Simulation summary

In the lab, MnO (cubic, Fm-3m) shows a density of 5.37 g/cm³ (298 K). Within r2SCAN+U, MnO (Pm) is found to have a density ρ of 4.56 g/cm³ and an E_hull (compound itself excluded from the hull) of 85 meV/atom.

Within PBE, MnGaSi (P4/nmm) is found to have a density ρ of 5.98 g/cm³, an E_hull (compound itself excluded from the hull) of 128 meV/atom, an E_coh of 3.89 eV/atom and a DOS at E_F of 0.57 per eV per atom.

RaAg2S2 (I41/amd) was studied in r2SCAN+rVV10, where its density ρ equals 6.04 g/cm³, its E_hull (compound itself excluded from the hull) equals 30 meV/atom and its E_coh equals 3.83 eV/atom.

In experiments on GaAs (F-43m), the density is 5307 kg/m³ (cubic, single crystal) and the cohesive energy is 3.26 eV per atom (bulk 3D crystal). Within r2SCAN+rVV10, zinc-blende GaAs (F-43m) is found to have a density ρ of 5.34 g/cm³, an E_hull (compound itself excluded from the hull) of -441 meV/atom and an E_coh of 3.49 eV/atom.